{"compound": "Bi4S4ICl3", "space_group": "P3m1", "method": "HSE06+D3(BJ)", "volume [Å³ per atom]": 28.2}